DFT-LDA predicts that La4CoBi2 intermetallic (Cmmm, #65) has an electronic density of states near the Fermi level (within about 0.2 eV) of 0.801 states/eV per atom. DFT-LDA gives SrNiAl2 (Cmcm) an electronic density of states near the Fermi level (within about 0.2 eV) of 0.507 states/eV per atom.